Calculated properties

According to HSE06, La4O (#221) has an atomic volume of 28.5 Å³/atom. At the PBEsol level, Ta2Nb2CN (#156) (ε_biax = +1% in the (11-20) plane) shows an atomic volume of 13.7 Å³/atom.